Computed values

[r²SCAN] HfZrMnSi₂ in C2/m, monoclinic: elastic constant (C44) = 120 GPa, elastic constant (C55) = 96.3 GPa, elastic constant (C66) = 117 GPa, elastic constant (C15) = 0.2 GPa, elastic constant (C25) = -0.8 GPa, elastic constant (C35) = 6.4 GPa
[r²SCAN+rVV10] Rb₂TaBr₆ in Fm-3m, cubic: elastic constant (C11) = 19.8 GPa, elastic constant (C12) = 16.7 GPa, elastic constant (C44) = 12.4 GPa